{"compound": "beta-N4Si3", "space_group": "P63/m", "system": "nearest-neighbor Mg_Si–Mg_Si pair, charge -2, C1 symmetry", "method": "r2SCAN", "remark": "the defect has a further local mode, which wasn't calculated; further local modes may be missing", "average distance between the defect Mg atom and 3 neighboring N atoms [Å]": 1.925, "net spin magnetic moment [Bohr magnetons]": 0}